DFT results

monoclinic HfO2, point defect Co_i, spin-polarized, total moment 0 μB at charge state -1 and 1 μB at charge state -2; HISS (remark: a lower electronic state was found; one charge is never the lowest (negative U); one vibration describes it poorly; such barriers missed their lab check, and real ones can be far lower); ΔEb for electron capture, q = -1 (classical, from potential energy curves along the configuration coordinate): 0.35 eV